DFT results

We ran MS2 on AgAlSeS (I212121) and found that its excess enthalpy over a mechanical mixture of I-42d AgAlSe2 and I-42d AgAlS2 is 4.648 meV/atom.
When monoclinic Ag2Al2Se3S (C2) is calculated with rMS-RPBEl, the excess enthalpy over a mechanical mixture of I-42d AgAlSe2 and I-42d AgAlS2 is 3.602 meV/atom.